Computed values

formula	space group	functional	magnetic moment [μB per atom]
trigonal U$_{2}$ON$_{2}$	P3m1, #156	DFT (r2SCAN)	0.80